Calculated properties

formula	system	theory	remark	tensile surface stress along the 3.31 Å in-plane lattice vector (compression negative) [N/m]	surface stress ⊥ 3.31 Å cell edge (+ tensile, − compressive) [N/m]	shear surface stress along the 3.31 Å cell edge (absolute value) [N/m]
free-standing (0001) film of 8 cation layers cut from layered hexagonal (P63/mmc) GaN	hkl relative to a 3.3 Å × 3.3 Å × 4.7 Å cell, unpassivated	r2SCAN+rVV10	not checked against measurements	2.11	2.11	0.02